First-principles data

crystal; symmetry; functional; ionisation energy [eV]
(101̄2)-oriented hexagonal AgSrAs surface; P6₃/mmc, No. 194; r2SCAN+rVV10; 3.39